At the r2SCAN+rVV10 level, the cubic SrZrO₃(100)/ZnGa₂O₄(100) interface shows a W_sep of 2.06 J m⁻², a closest atomic contact across the interface of 1.88 angstrom and a dipole potential step across the interface of -2.17 eV.